Calculated properties

amorphous InGaZnO4, O atom (neighbours Zn at 1.87 Å (which has 4 O), Zn at 1.93 Å (5 O), Ga at 1.95 Å (5 O); 2.6 Å from the defect) at interstitial H (charge -1; as H on metal; nearest metals Ga at 1.8 Å, In at 1.9 Å, Ga at 2.7 Å, Zn at 3.0 Å and In at 3.1 Å) / LAK ΔSCF on r2SCAN geometries (remark: not checked against measurements; a learned potential made the glass; usually not the lowest form at this charge; without the cell's charged background, about 0.2 eV higher per unit of positive charge) / O 1s XPS binding energy shift vs. the mean over O atoms in the defect-free film: -0.56 eV